Within r²SCAN+rVV10, WCl5 adsorbed on α-quartz SiO2(0001) with 9.7 geminal silanols per nm² (coverage 0.70 per nm², intact) is found to have a shortest interfacial W-O bond, adsorbate W to substrate O of 2.25 Å, a shortest O-H···Cl hydrogen bond length, from surface H to acceptor Cl of 2.16 Å and a largest change in W-Cl bond length on adsorption of 0.070 Å.